First-principles data

ScGaO3 in Pcca
functional: HLE17
theoretical bandgap energy: 4.4 eV

YZn3Ga4 in P4/mmm
functional: r2SCAN
atomic volume: 18 A^3/atom